cubic diamond (carbon), interstitial B atom (Bᵢ), charge -1, no free-carrier scattering, 1e20 defects/cm³
functional: HSE06 (partly with r2SCAN force constants) + T-matrix and Boltzmann transport
remark: the same calculation in r2SCAN missed its lab check on dopants that give free carriers; from a small supercell, whose images affect the defect strongly
κ_lat at 300 K with defect-induced IFC changes alone (defect mass set to zero): 905 W m⁻¹ K⁻¹

a-SiBCN containing 8 at.% H (Si₂₈B₂₄N₅₄C₈H₁₀ cell), reaction Si-C + HBr → Si-Br + H-C of one molecule with one Si-C bond, at one 1.93 Å bond picked for a low transition state, with the attacked Si bonded to 3 N and 1 C, and the leaving C to 2 B and 2 Si at angles of 95°, 112° and 129° to the bond
functional: transition-state theory on r2SCAN+rVV10
remark: not checked against measurements; the glass is a bond-switching model; no tunnelling or back reaction
log10 of the attempt frequency in s⁻¹ at 25 °C, including the zero-point energy factor: 13.3
log10 of the attempt frequency in s⁻¹ at 400 °C, including the zero-point energy factor: 12.7
log10 of the attempt frequency in s⁻¹ at 900 °C, including the zero-point energy factor: 12.6

bare NiAl (110) substrate
functional: PBEsol on r2SCAN+rVV10 geometries
work function Φ: 4.8 eV

bare TiN(100) vs. a-SiO₂, σ(OH) = 4.1 nm⁻², initial uptake of tricarbonyl(cycloheptatriene)molybdenum after the inhibitor butanethiol (100 Pa; a layer with a one-molecule gap in each cell wherever it stays), precursor at 10 Pa
functional: transition-state theory on r2SCAN+rVV10 (no better than guessing on published processes)
remark: this method missed its lab check on sticking probabilities; first steps on ideal surfaces, not a film's selectivity; one patch of a glass that a learned potential made; the slab has a lower form; this approach missed its lab check on selectivity; uptake on SiO2 may be too low; uptake on TiN(100) is rough
log₁₀ of the uptake selectivity ratio, TiN(100) over SiO₂, at 150 °C: -29.2

monoclinic indium gallium zinc oxide (InGaZnO₄) in P2/m, Al-vacancy pair (Al(Ga)–V(In)), Ga and Zn ordered in rows, charge -3, on the In site with 6 O at 2.15 to 2.21 Å
functional: r2SCAN meta-GGA
remark: such values missed their lab check
O 1s E_B(defective) − E_B(pristine) in the initial-state picture for an atom 3.2 Å from the defect centre: -1.94 eV
O 1s E_B(defective) − E_B(pristine) in the initial-state picture for an atom 3.3 Å from the defect centre: -1.70 eV
O 1s E_B(defective) − E_B(pristine) in the initial-state picture for an atom 3.8 Å from the defect centre: -0.86 eV
O 1s E_B(defective) − E_B(pristine) in the initial-state picture for an atom 4.2 Å from the defect centre: -1.68 eV

acid-assisted (H₃O⁺) Si–N bond breaking by H2O at Si(OH)₂-NH in the Si3N4 model ring Si(OH)₂NH(SiH₂NH) in aqueous medium, 3 further explicit waters, etchant at 1 mol/L, an alternative to the lowest path found, associative path
functional: LC-ωPBE-D3(BJ)/SMD//B3LYP-D4
remark: this method missed its lab check; the vibrations don't confirm a saddle; ωB97M-V's Si-N barriers are far below those from measured etch rates
largest free energy barrier at 25 °C measured from the reactants or any preceding minimum: 13.5 kJ mol⁻¹

tetragonal (P42/nmc) HfO2 with In on 12.5% of the cation sites and Ta on 12.5% of the cation sites, stress-free, one quasi-random Hf24In4Ta4O64 cell
functional: HSE06 on r2SCAN+rVV10 geometries
remark: not checked against measurements; the tetragonal cell is distorted, and is tetragonal only on average
calculated energy gap (counting any defect levels): 5.3 eV

gas-phase negative ion formation via e⁻ + CFCl₂ → CFCl⁻ + Cl
functional: ωB97M-V//ωB97X-D3(BJ)
remark: not checked against measurements
reaction threshold energy from thermochemistry at 0 K: 1.49 eV

gas-phase ligand-exchange reaction SiHCl₃ + Al(C₂H₅)₃ → SiHCl₂CH₂CH₃ + Al(C₂H₅)₂Cl
functional: transition-state theory with Eckart tunneling on ωB97M-V//ωB97X-D3(BJ)
remark: not checked against measurements
base-10 logarithm of the high-pressure-limit probability of reaction per collision at 100 °C: -14.4
base-10 logarithm of the high-pressure-limit probability of reaction per collision at 200 °C: -12.8
base-10 logarithm of the high-pressure-limit probability of reaction per collision at 300 °C: -11.7
base-10 logarithm of the high-pressure-limit probability of reaction per collision at 400 °C: -10.9

β-trisilicon tetranitride in P6₃/m, interstitial Ta atom (Taᵢ), charge +1, spin 1, about S6 symmetry, nucleus: Si with 4 N at 1.72 to 1.76 Å, 3.48 Å from the atom with the most spin, mean of 6 alike
functional: DD-PBE0 on HSE06 geometries
local spin population from Voronoi analysis: 0.005 electrons

bare monoclinic HfO2(-111), Hf atom (bonded to 4 Cl, and to 2 O of the surface) of intact adsorbed HfCl4, coverage 0.76 per nm²
functional: r2SCAN ΔSCF on r2SCAN+rVV10 geometries
remark: not checked against measurements; partly dissociated, with a bond stretched by over 18%; less sure for a transition metal in a compound
E_B(Hf 4f7/2) − E_B(Hf 4f7/2 of Hf bonded to 4 Cl in gas-phase HfCl₄): -1.95 eV
Hf 4f7/2 BE shift, initial-state part (reference: Hf bonded to 4 Cl in gas-phase HfCl₄): -0.66 eV
Hf 4f7/2 final-state shift (screening part only) vs. Hf bonded to 4 Cl in HfCl₄(g): -1.29 eV

crystalline GeI₄, molecular crystal, space group Pa-3, 8 formula units per primitive cell, hypothetical packing copied from the Si analogue
functional: rev-vdW-DF2
remark: this method missed its lab check on differences between like compounds; probably too high, as the crystal has no thermal expansion or disorder; the crystal's vibrations may need more k-points
ΔS_sub(298 K, 1 bar): 160 J/(mol K)

IrCl₃(H₂O)₃⁺ (aq), octahedral, doublet
functional: ωB97M-V/SMD//B3LYP-D4 with no outer waters
partial charge on Ir from IAO population analysis: 1.39 e
average intrinsic atomic orbital (IAO) charge per Cl ligand: -0.38 e
mean IAO partial charge on the H₂O ligands: 0.25 e
IAO charge on the most positive H: 0.462 e
spin density condensed to the iridium atom: 0.76

isolated system of one neutral neon atom and one neutral copper atom, lowest electronic state found, relative to the separate atoms
functional: scalar-relativistic PBE0
remark: not checked against measurements
pair interaction energy at an interatomic distance of 1.6 Å: 2.432 eV
pair interaction energy at an interatomic distance of 1.8 Å: 1.136 eV
pair interaction energy at an interatomic distance of 2 Å: 0.587 eV
pair interaction energy at an interatomic distance of 2.2 Å: 0.321 eV
pair interaction energy at an interatomic distance of 2.4 Å: 0.179 eV
pair interaction energy at an interatomic distance of 2.6 Å: 0.099 eV

amorphous In-Ga-Zn oxide (In:Ga:Zn = 10:1:1), O atom (bonded to 3 In; 3.14 Å from the defect) at an O vacancy (charge +2; the missing O was bonded to 3 In; nearest metals In at 1.7 Å, In at 2.3 Å, In at 2.4 Å, In at 3.1 Å and In at 3.3 Å)
functional: r2SCAN meta-GGA
remark: such values missed their lab check; a learned potential made the glass; includes a lasting rearrangement of the glass
nuclear quadrupole coupling constant C_Q of ¹⁷O: 3.93 MHz
quadrupolar asymmetry parameter η_Q: 0.31

amorphous In-Zn-O with In:Zn = 1:3, Zn atom (bonded to 4 O; 2.25 Å from the defect) at interstitial H (charge +1; as a hydroxyl; nearest metals Zn at 2.3 Å, Zn at 2.4 Å, Zn at 2.4 Å, Zn at 2.6 Å and Zn at 2.6 Å)
functional: LAK on r2SCAN geometries
remark: such values missed their lab check; a learned potential made the glass; the sign means little, as η is near 1
⁶⁷Zn NQCC (C_Q): 18.8 MHz